Simulation summary

Compound & Space group & System & Method & Remark & Result \\
\hline
Ag & Fm-3m & Re substituting for Ag, 1 in 27 & r2SCAN+rVV10 & doubtful & ΔE_sub 3.44 eV \\
tetragonal Pt3Al & P4/mbm & point defect Ca(Pt) (site 3 of 3), 1 in every 24 substituted & HSE06 hybrid DFT & doubtful: a label or description may not fit the structure that was computed & ΔE_sub -0.08 eV \\
MgRh3In2 & P4/mmm & (110) surface plane, 6.7-Å-thick slab & DFT (PBEsol) & - & γ_surf 1.62 J m⁻² \\
LaFe2C2 & Fddd & (010) surface, 4.3 Å film & optB88-vdW & - & density of electronic states g(E) within roughly 0.2 eV on either side of the Fermi level 0.833 states/eV per atom \\